{"compound": "reactant complex of the gas-phase reaction HfCp2Cl2 + SiH(NH2)3 → HfHCp2Cl + SiCl(NH2)3", "system": "singlet; second reactant: a molecular model of a hydride on nitride; surface modeled: silicon nitride", "method": "ωB97X-D3(BJ)", "Si-Cl distance (bond that the reaction forms) [Å]": 3.66, "Si-Cl Mayer bond order (bond that the reaction forms)": 0.00}
{"compound": "Al2O3 (amorphous, 7.2 surface OH per nm²)", "system": "surface O atom (bonded to H and Al, and to Si of the adsorbate; 0.2 Å below the adsorbate-free surface's top heavy atom) beside intact adsorbed SiH2Cl2, at a coverage of 0.90/nm²", "method": "HSE06 ΔSCF on r²SCAN+rVV10 geometries", "remark": "its lab check passed, but had no case like this; one small patch, and a learned potential made the glass; the surface is metastable, as it has a lower form; a bond of the surface opens", "core-level O 1s binding energy (from the vacuum level of the adsorbate-free surface, calibrated to one measured line) [eV]": 538.34, "core-level O 1s binding-energy shift (relative to the substrate's own line) [eV]": 2.35}
{"compound": "gas-phase dissociative ionization e⁻ + S(OH)(OEt) → S(OH) + OEt⁺ (rearranged) + 2 e⁻", "method": "CCSD(T)//ωB97X-D3(BJ)", "remark": "not checked against measurements", "thermochemical threshold energy at 0 K [eV]": 9.09}
{"compound": "a-In-Zn-O (cation ratio In:Zn = 2:1)", "system": "In atom (bonded to 4 O and 1 H; to 5 O without the defect; 1.89 Å from the defect) at an O vacancy holding one H (charge +1; as H on metal; the missing O was bonded to 2 In and 2 Zn; nearest metals In at 2.1 Å, Zn at 2.2 Å, Zn at 2.6 Å, In at 2.6 Å and Zn at 3.3 Å)", "method": "r2SCAN", "remark": "such values missed their lab check, which had only other elements; a learned potential made the glass", "quadrupole coupling C_Q of ¹¹⁵In [MHz]": 267, "field-gradient asymmetry η": 0.82}
{"compound": "substrate-free ZrO2 film 8 cation layers thick, cut parallel to the (110) plane of the tetragonal P42/nmc crystal", "system": "indices w.r.t. 3.6×3.6×5.2 Å cell, O swapped for 2 F on both sides, 2× per side per 26 Å²", "method": "HSE06 on r²SCAN+rVV10 geometries", "remark": "not checked against measurements", "energy of the crystal that it was cut from relative to the bulk monoclinic (P21/c) phase [meV per cation]": 95.3}
{"compound": "Ni substituting for Ru at the Σ5 (310)[001] symmetric tilt grain boundary in CsCl-type RuAl", "system": "3.55 solute atoms per nm²", "method": "PBEsol + Landauer transport", "remark": "the same calculation in r2SCAN missed its lab check on pure metals' clean boundaries; the solute hardly binds there; the solute's site lies off the boundary plane; may not be converged", "specific resistance added to the clean boundary's [fΩ m²]": 0.090, "specific resistance [fΩ m²]": 2.33, "mean electron reflection probability [%]": 75.4, "Landauer conductance per area [×10¹⁵ S/m²]": 0.3232}
{"compound": "the gas-phase dissociation InH3(CO)⁺ (in loosely held pieces) → InH2(CO)⁺ + H", "method": "ωB97M-V//ωB97X-D3(BJ)", "remark": "not checked against measurements", "dissociation energy at 0 K [eV]": 0.06}
{"compound": "bare W(110)", "system": "reaction [C5H7O2]* + MoOF4 → F* + [C5H7O2]MoOF3* at a full inhibitor layer of acetylacetone (enol) (bound by Hacac → C5H7O2* + ½ H2; 2.7 per nm²), 1.48 nm² cell", "method": "rev-vdW-DF2//r²SCAN+rVV10", "remark": "not checked against measurements; an unconfirmed saddle", "transition-state energy (relative to the separated reactants) [eV]": 0.09}
{"compound": "bond scission in CHNH2* yielding CNH2* + H* on hexagonal MoSi2(10-11) terminated by Si atoms", "method": "r²SCAN+rVV10//rev-vdW-DF2", "remark": "the same calculation in rev-vdW-DF2 missed its lab check", "activation barrier from the adsorbed reactant [eV]": 0.77}
{"compound": "SiO2(0001) (α-quartz, 9.7 geminal SiOH/nm²)", "system": "ordered monolayer of the silanetriol C2H8O3Si (O-H* + R-Si(OH)3 → O-Si(OH)2R* + H2O, R = ethyl), molecular coverage 3.25 nm⁻², 2 per periodic cell", "method": "r²SCAN+rVV10 on rev-vdW-DF2 geometries", "remark": "this kind of calculation missed its lab check; such changes were mostly too negative; the silanes aren't cross-linked", "change in work function on coating (the step in the vacuum level, with no band bending) [eV]": -0.91}
{"compound": "β-Si3N4 (0001) with surface densities of 6.0 nm⁻² for NH2 and 6.0 nm⁻² for NH", "system": "surface N atom (bonded to H and Si, and to Si of the adsorbate; donating an H bond to N; level with the adsorbate-free surface's top heavy atom) beside the adsorbed product of the step N-Si(SiCl3)Cl2* + NH3 → N-Si(SiCl3)Cl(NH2)* + HCl (earlier: Si2Cl6 binds at N-H and loses Cl as HCl; SiCl3 = trichlorosilyl), at a coverage of 0.67/nm²", "method": "r²SCAN on r²SCAN+rVV10 geometries", "remark": "the product may have lower forms", "Bader charge of N (ground state) [e]": -2.02, "Bader charge of N (with the core hole, counting its charge) [e]": -1.60}
{"compound": "Si-N bond breaking by H2O (H2SO4-assisted, aqueous, Si3N4 cluster model Si(NH2)3-N(SiH3)2)", "system": "with 3 extra water molecules treated explicitly, 1 mol L⁻¹ preassembled etchant, via an associative pathway", "method": "PBE0-D3(BJ)/SMD//B3LYP-D4", "remark": "this method missed its lab check", "Gibbs energy of the reactant complex relative to the separated reactants (25 °C) [kJ/mol]": -32.2, "Gibbs energy of the first transition state relative to the separated reactants (Si-O forms, 25 °C) [kJ/mol]": -16.3, "Gibbs energy of the first intermediate relative to the separated reactants (adduct, 25 °C) [kJ/mol]": -39.3, "Gibbs energy of the second intermediate relative to the separated reactants (adduct, 25 °C) [kJ/mol]": -89.3, "Gibbs energy of the third transition state relative to the separated reactants (H transfer, 25 °C) [kJ/mol]": -42.9, "Gibbs energy of the third intermediate relative to the separated reactants (adduct, 25 °C) [kJ/mol]": -43.3}
{"compound": "InGaZnO4 (amorphous)", "system": "In atom (bonded to 5 O; 2.48 Å from the defect) at interstitial H (charge +1; as a hydroxyl; nearest metals Zn at 2.3 Å, In at 2.5 Å, In at 2.6 Å, Ga at 2.8 Å and Zn at 3.0 Å)", "method": "r2SCAN", "remark": "not checked against measurements; a learned potential made the glass; without the cell's charged background, about 0.2 eV higher per unit of positive charge; with the core hole its sign may differ", "initial-state In 1s binding-energy shift (relative to its element's mean in the defect-free film) [eV]": -0.06, "initial-state In 1s binding-energy shift (relative to the same atom without the defect) [eV]": 0.17}
{"compound": "interstitial B atom at the Σ5 (210)[001] symmetric tilt boundary of L1₂ Al3Sc", "system": "1 solute atom per 1.12 nm²", "method": "RPBE", "remark": "not checked against measurements", "Rice-Wang change in the work of separation per solute atom (negative if embrittling) (solute left where the cleavage finds it) [eV]": 0.06}
{"compound": "one Ga atom on free-standing graphene with a six-atom hole (one ring) whose 6 rim atoms are replaced by N", "method": "rev-vdW-DF2 on r²SCAN+rVV10 geometries", "remark": "the same calculation in r2SCAN+rVV10 missed its lab check", "binding energy (at its deepest site, against the free atom, positive if bound) [eV]": 3.74, "energy relative to the free atom (at the transition state for passing through) [eV]": -3.68, "energy relative to an adatom on the pristine sheet (at its deepest site) [eV]": -2.72, "energy relative to an adatom on the pristine sheet (at the transition state for passing through) [eV]": -2.67}
{"compound": "c-boron nitride", "system": "B vacancy, charge -1, spin 1, about Cs symmetry, nucleus: B with 4 N at 1.51 to 1.58 Å, 1.51 Å from the atom with the most spin, mean of 2 alike", "method": "DD-PBE0 on HSE06 geometries", "isotropic ¹¹B hyperfine coupling a [MHz]": -9.03, "axial ¹¹B hyperfine coupling b (A∥ = a + 2b) [MHz]": 1.31, "quadrupole coupling eQVzz/h of ¹¹B [MHz]": -0.45, "net spin on the atom (in its Voronoi cell) [electrons]": -0.007}
{"compound": "amorphous TiO2", "system": "one H2 molecule", "method": "transition-state theory on rev-vdW-DF2 on r²SCAN+rVV10 geometries", "remark": "not checked against measurements; a learned potential made the glass; for the intact gas, which may also react with the glass; uncertain by an order of magnitude or more; a real film may be far more permeable; in some cells a lower path may be missing", "log10 of the permeability in mol/(m s Pa) (dilute gas, 25 °C, median over 5 cells)": -40.9, "log10 of the permeability in mol/(m s Pa) (dilute gas, 200 °C, median over 5 cells)": -30.9, "log10 of the permeability in mol/(m s Pa) (dilute gas, 400 °C, median over 5 cells)": -25.8}
{"compound": "single-layer MoS2 nanosheet", "system": "one impact of a neutral 75 eV Ar atom, normally incident on a substrate at 0 K, aimed 0.1 Å off the center of the widest hollow among the outermost atoms, along a line 1.73 and 1.87 Å from two top-layer sulfur atoms, depths from the outermost substrate atom, negative on the vacuum side", "method": "r²SCAN molecular dynamics", "remark": "one trajectory, not a mean", "kinetic energy of the slab (at 22.6 fs) [eV]": 5.15, "kinetic energy of the slab (at 31.3 fs) [eV]": 6.92, "kinetic energy of the slab (at 40.5 fs) [eV]": 11.58, "kinetic energy of the slab (at 53.7 fs) [eV]": 10.83, "kinetic energy of the slab (at 62.1 fs) [eV]": 7.07, "kinetic energy of the slab (at 102.3 fs) [eV]": 10.79}
{"compound": "amorphous indium gallium zinc oxide with an atomic ratio of In:Ga:Zn = 2:1:3", "system": "O atom (bonded to 2 In and 2 Zn; to 3 In and 2 Zn without the defect; 2.69 Å from the defect) at an O vacancy (charge +2; the missing O was bonded to 1 In and 2 Zn; nearest metals Zn at 2.2 Å, Zn at 2.3 Å, In at 2.4 Å, Zn at 3.1 Å and In at 3.1 Å)", "method": "r2SCAN", "remark": "such values missed their lab check; a learned potential made the glass", "quadrupole coupling C_Q of ¹⁷O [MHz]": -2.39, "field-gradient asymmetry η": 0.56}
{"compound": "intact Al–O bond near the amorphous Al2O3/amorphous InGaZnO4 interface", "system": "0.3 Å into the amorphous InGaZnO4 from interface 1, total charge 0, reaction: among the atoms of Al-O + HF, a step that breaks In-O, In-O, In-O, In-O, In-O, O-Al and O-H and forms In-F, In-O, In-O, In-O, In-O, O-Al and O-H", "method": "r²SCAN + harmonic transition-state theory", "remark": "one path at one site in one model; a more direct path may be much lower; may include a change elsewhere in the stack; only H's modes are counted, with one too many at the saddle; no tunnelling; not checked against measurements", "kinetic isotope effect on the forward rate, hydrogen over deuterium (at 125 °C)": 1.9, "kinetic isotope effect on the forward rate, hydrogen over deuterium (at 400 °C)": 1.4, "kinetic isotope effect on the reverse rate, hydrogen over deuterium (at 125 °C)": 1.3, "kinetic isotope effect on the reverse rate, hydrogen over deuterium (at 400 °C)": 1.1}
{"compound": "amorphous indium gallium zinc oxide with an atomic ratio of In:Ga:Zn = 2:1:1", "system": "Zn atom (neighbours O at 1.89, 1.94 and 1.98 Å; H at 1.67 Å; nearest metal Zn at 2.99 Å; 1.67 Å from the defect) at an O vacancy holding one H (charge -1; as H on metal; the missing O was bonded to 3 In and 1 Zn; nearest metals Zn at 1.8 Å, In at 2.2 Å, In at 2.7 Å, In at 2.8 Å and In at 3.4 Å)", "method": "r2SCAN", "remark": "such values missed their lab check; a learned potential made the glass; it may ionize in a larger cell; metals trap two of the electrons, and in HSE06 such forms are almost never as stable as charge +1", "quadrupole coupling C_Q of ⁶⁷Zn [MHz]": 13.9, "field-gradient asymmetry η": 0.64}
{"compound": "gas-phase dissociative electron attachment e⁻ + CF3CF2CH3 → CF3CF2CH2⁻ (much stretched) + H", "system": "parent molecule: 1,1,1,2,2-pentafluoropropane", "method": "B2GP-PLYP-D3(BJ)//ωB97X-D3(BJ)", "remark": "not checked against measurements", "thermochemical threshold energy at 0 K [eV]": 2.65}
{"compound": "gas-phase formation of SiHClI2 and AlHCl2 from SiH2I2 and AlCl3 via ligand exchange", "method": "ωB97M-V//ωB97X-D3(BJ)", "Eckart tunneling factor at the highest transition state (100 °C)": 1, "Eckart tunneling factor at the highest transition state (200 °C)": 1, "Eckart tunneling factor at the highest transition state (300 °C)": 1, "Eckart tunneling factor at the highest transition state (400 °C)": 1}
{"compound": "amorphous In-Ga-Zn oxide (In:Ga:Zn = 2:1:2)", "system": "Zn atom (bonded to 4 O; 3.77 Å from the defect) at interstitial H (charge -1; as H on metal; nearest metals Zn at 1.7 Å, In at 1.8 Å, In at 2.4 Å, In at 3.1 Å and Zn at 3.6 Å)", "method": "r2SCAN", "remark": "such values missed their lab check; a learned potential made the glass; usually not the lowest form at this charge", "quadrupole coupling C_Q of ⁶⁷Zn [MHz]": -24.2, "field-gradient asymmetry η": 0.56}
{"compound": "NH3* → NH2* + H* on Mo(110) precovered with 7.1 F/nm²", "system": "periodic surface cell of 1.12 square nanometres", "method": "RPBE//rev-vdW-DF2", "remark": "the barrier may be too high, as the path starts above the reactants' lowest state; the layer rearranges into a higher form than its reference, and a lower one may exist; any barrier to entering the layer is left out", "energy of the transition state relative to the gas-phase reactant [eV]": 0.67}
{"compound": "a-Ta2O5 with an OH site density of 4.7 sites/nm²", "system": "(cyclopentadienyl)trimethoxohafnium adsorbed, 1.27 nm² periodic slab model", "method": "transition-state theory on r²SCAN+rVV10", "remark": "not checked against measurements; includes a rearrangement of the surface; one patch of a glass that a learned potential made; the slab has a lower form", "Arrhenius activation energy of molecular desorption (250 °C) [eV]": 2.22, "log10 of the prefactor of molecular desorption in s⁻¹ (250 °C)": 24.5, "log10 of the rate constant of molecular desorption in s⁻¹ (150 °C)": -2.0, "log10 of the rate constant of molecular desorption in s⁻¹ (250 °C)": 3.1, "log10 of the rate constant of molecular desorption in s⁻¹ (350 °C)": 6.5, "log10 of the rate constant of molecular desorption in s⁻¹ (450 °C)": 9.0}
{"compound": "the aqueous cleavage of the Si-O bond of SiF3-OSi(OH)2F (a cluster model of SiO2) by HF", "system": "3 further explicit waters, etchant at 1 mol/L, associative path", "method": "ωB97M-V/SMD//B3LYP-D4", "remark": "this method missed its lab check", "Gibbs energy of the fourth transition state relative to the separated reactants (Si-O breaks, 25 °C) [kJ/mol]": 12.5, "Gibbs energy of the product complex relative to the separated reactants (25 °C) [kJ/mol]": 4.5}
{"compound": "Co(0001) (clean surface)", "system": "ordered monolayer of the phosphonic acid C12H27O3P (R-PO(OH)2 → RPO3H* + ½ H2, R = dodecyl), molecular coverage 3.17 nm⁻², 1 per periodic cell", "method": "optB88-vdW on rev-vdW-DF2 geometries", "remark": "not checked against measurements; uncertain by about 0.2 μB", "change in the ferromagnetic slab's spin moment on coating [μB per molecule]": 0.1}
{"compound": "4H-silicon carbide", "space_group": "P63mc, No. 186", "system": "Cd on the Si site, h configuration on the Si sublattice, M(q = -1) = 1 μ_B, M(q = -2) = 0 μ_B", "method": "HISS + one-dimensional multiphonon theory with HSE06 coupling", "remark": "from an extrapolated curve; other routes probably dominate; such values missed their lab check badly, and real capture can be far faster", "direct multiphonon capture cross-section at 300 K (hole capture at charge -2) [cm²]": 1.9e-19}
{"compound": "gas-phase reaction AlMe2(dmae) → AlMe2 + dmae", "system": "dmae: 2-dimethylaminoethoxo", "method": "a collision-limit estimate on r²SCAN-D4//PBE0-D3(BJ)", "remark": "not checked against measurements", "log10 of an upper bound on the high-pressure rate constant in s⁻¹ (200 °C)": -37.1, "log10 of an upper bound on the high-pressure rate constant in s⁻¹ (300 °C)": -27.0, "log10 of an upper bound on the high-pressure rate constant in s⁻¹ (400 °C)": -20.0}
{"compound": "Ru(0001) with a quarter monolayer of atomic oxygen adsorbed at hcp hollows in a (2×2) arrangement", "system": "S atom (in CH3O3S; bonded to 3 O and C) of reacted MeSO3H (split into CH3O3S (on Ru) and H (on O)), at a coverage of 0.99/nm²", "method": "r²SCAN ΔSCF on r²SCAN+rVV10 geometries", "remark": "its lab check passed, but had no case like this; other products may be lower", "core-level S 2p3/2 binding energy (from the Fermi level, calibrated to one measured line) [eV]": 168.51}
{"compound": "gaseous tetrakis(trifluorophosphine)nickel (Ni(PF3)4)", "system": "Ni atom (bonded to 4 P), isolated molecule", "method": "r²SCAN on r²SCAN+rVV10 geometries", "Bader charge of Ni (ground state) [e]": -0.13, "Bader charge of Ni (with the core hole, counting its charge) [e]": 0.13}